According to HSE06@PBE, Ga2Al4PAs5 [Cm] has a calculated largest energy gap near the Fermi level of 1.920 eV and a calculated gap between the highest occupied and lowest unoccupied levels of 1.920 eV.

According to SevenNet-l3i5 (machine-learned potential), MgZn3Ge4O12 [C2] has an isotropic aggregate V$_S$ of 2.690 km s⁻¹ and an elastic-constant Debye temperature T$_D$ of 385.8 K.

At the revPBE level, PtFeCo5Ni [Immm] shows a DOS near E$_F$ (about ±0.4 eV) of 1.047 states/eV per atom, a degree of spin polarisation around E$_F$ of -59.43 % and a highest spin moment of any atom of 2.811 μ_B.

At the PET-OMat-S+D3(BJ) (machine-learned potential) level, a neutral Al antisite on the Se site in Al$_2$SeS [P$\bar{6}$m2, hexagonal] (supercell size: 32 atoms, reference: pure elements) shows an E$_f$ of 3.58 eV.

According to PBE, a neutral Pb vacancy in SnPb$_3$Te$_4$ [Pm$\bar{3}$m, cubic] (supercell size: 32 atoms, reference: pure elements) (remark: doubtful: it includes the strain energy of another functional's geometry) has an E$_f$ of 1.55 eV.

According to r2SCAN, the (001) surface of HfTiSi$_4$ [C2/m, monoclinic] (19.2 Å thin film) (remark: doubtful: it includes the strain energy of another functional's geometry) has a γ$_{surf}$ of 1.51 J m⁻².

At the r²SCAN+rVV10 level, the (010) surface of HfSnO$_4$ [Cmmm, orthorhombic] (10.4 Å thin film) shows a valence band maximum below the vacuum level of 7.29 eV.

According to PBE, a slab model of the (001) surface of SiO$_2$ (roughly 8 angstroms thick) has a unit cell dimension a of 4.236 Å, a ⟨d$_{NN}$⟩ of 1.703 Å and a geometric thickness (center to center of the outermost atoms) of 7.006 Å.

According to PBEsol, a neutral Al vacancy (4-fold site) in BaAl4 [I4/mmm] (under +1.5% of biaxial strain in the (001) plane, 25-atom cell, Al-rich) (remark: doubtful: it includes the strain energy of another functional's geometry) has an E$_f$ of 1.20 eV.

At the vdW-DF level, an Au atom occupying a Ni lattice site in L12 PdNi$_3$ [Pm$\bar{3}$m, cubic] (8.33% Au substitution) shows a DOS near E$_F$ (about ±0.4 eV) of 1.503 states/eV per atom, a degree of spin polarisation around E$_F$ of -67.30 %, a net μ$_{spin}$ per cell of 8.491 μ_B and a highest spin moment of any atom of 0.718 μ_B.

At the r2SCAN level, a neutral As vacancy (site 4 of 5) in Ga$_2$In$_3$As$_5$ [Cm, monoclinic] (40-atom simulation cell) (remark: doubtful) shows a net μ$_{spin}$ per cell of 0.111 μ_B and a highest spin moment of any atom of 0.008 μ_B.

According to PBE, As substituting for P in LaFe4P12 [Im-3] (1 in 24) (remark: doubtful) has a DOS near E$_F$ (about ±0.4 eV) of 0.308 states/eV per atom.

At the SevenNet-l3i5 (machine-learned potential) level, WHf$_2$MoS$_5$Se$_3$ [Pm, monoclinic] (remark: doubtful: it includes the strain energy of another functional's geometry) shows a mixing energy relative to WMo$_3$S$_5$Se$_3$ and WHf$_3$S$_5$Se$_3$ in the Pm structure of 31.78 meV per atom.

According to PET-MAD-S 1.6 (machine-learned potential), the (11-20) surface of WN [P63mc] (7.2 Å film) has a γ$_{surf}$ of 1.60 J m⁻².

According to LDA, Ga$_2$Al$_4$AsPSb$_4$ [P3m1, trigonal] (remark: doubtful: it includes the strain energy of another functional's geometry) has an E$_f$ of -0.20 eV atom⁻¹.

At the PBEsol level, the (001) surface of B20 RuGe (7.2 Å thin film) shows a WF of 4.72 eV.